Simulation summary

HSE06 predicts that Mg<sub>2</sub>GdCu [I4/mmm] (on the lattice of Mg2GdAg) has a magnetic moment per atom of 0.00 μ_B/atom.
BEEF-vdW predicts that LiMnSbO [Pmma] (on the lattice of LiMnAsO) has a magnetic moment per atom of 0.00 μ_B/atom.
r²SCAN gives Fe<sub>2</sub>Pt<sub>2</sub>Ni<sub>3</sub> [Cmmm] a magnetic moment per atom of 1.25 μ_B/atom.
PBEsol0 gives FeGaI<sub>6</sub> [Cm] (at 0.5 GPa) a magnetic moment per atom of 0.62 μ_B/atom.
HSEsol gives CrCoPt<sub>6</sub> [P4mm] (-1% biaxial strain in the (001) plane) a magnetic moment per atom of 0.00 μ_B/atom.
vdW-DF predicts that Cr<sub>2</sub>Se<sub>3</sub> [P-31c] has a magnetic moment per atom of 1.20 μ_B/atom.
MS-B86bl gives MnCuGa<sub>2</sub> [P4/mmm] a magnetic moment per atom of 0.66 μ_B/atom.
AM05 predicts that Mn2CuC [R-3m] (on the lattice of Mn2ZnC) has a magnetic moment per atom of 1.21 μ_B/atom.